Calculated properties

1T-tin diselenide was studied in PET-OMAD-S (machine-learned potential) (remark: doubtful: it includes the strain energy of another functional's geometry), where its formation energy from the elements equals -0.3 eV/atom. When it is measured, the formation enthalpy is -124.7 kJ/mol, or -0.4308 eV/atom (298 K).
Within PBEsol, As4Be3La2 [#187] (remark: doubtful: it includes the strain energy of another functional's geometry) is found to have a formation energy from the elements of -0.5 eV/atom.
Within SCAN, Ga4As3P [P-43m] is found to have a formation energy from the elements of -0.4 eV/atom.
Within SevenNet-0 (machine-learned potential), Cu4Ga3InO8 [#10] is found to have a formation energy from the elements of -1.3 eV/atom.